Simulation summary

Within HSE06, interstitial Ag in chalcopyrite AgAlS2 (space group I-42d) (remark: further charges may be stable) is found to have a (+/-) charge transition level above the VBM of 3.00 eV and a (+/-) charge transition level below the CBM of 0.15 eV.
Within r²SCAN with HSE06 band edges, C on O's site in wurtzite ZnO (space group P63mc) is found to have a (4+/3+) charge transition level above the VBM of 0.43 eV, a (4+/3+) charge transition level below the CBM of 2.09 eV, a (+/0) charge transition level above the VBM of 1.35 eV, a (+/0) charge transition level below the CBM of 1.18 eV, a (0/-) charge transition level above the VBM of 2.21 eV and a (0/-) charge transition level below the CBM of 0.32 eV.
Sr on Ag's site in BaAgSeF (space group P4/nmm) was studied in HSE06 (remark: further charges may be stable), where its (+/0) charge transition level above the VBM equals 2.24 eV and its (+/0) charge transition level below the CBM equals 0.02 eV.
The Li_Sn defect in Li2CdSnS4 (space group Pmn2_1, no. 31) was studied in r²SCAN with HSE06 band edges, where its (3+/+) charge transition level above the VBM equals 0.99 eV, its (3+/+) charge transition level below the CBM equals 2.07 eV, its (+/-) charge transition level above the VBM equals 1.56 eV, its (+/-) charge transition level below the CBM equals 1.50 eV, its (2-/3-) charge transition level above the VBM equals 2.67 eV and its (2-/3-) charge transition level below the CBM equals 0.39 eV.